Compound	Method	Remark	Result
amorphous Al₀.₆Be₀.₄O₁.₁₁N₀.₁₂/4H-SiC heterojunction	r2SCAN with hybrid band edges	a learned potential made the glass; this method failed a lab check: barrier for electrons	conduction-band offset ΔE_c (Al₀.₆Be₀.₄O₁.₁₁N₀.₁₂ minus 4H-SiC) 1.355 eV
Sb(0001) in contact with GeO₂(110) (rutile structure)	r2SCAN+rVV10 with HSE06 band edges	-	n-SBH 0.07 eV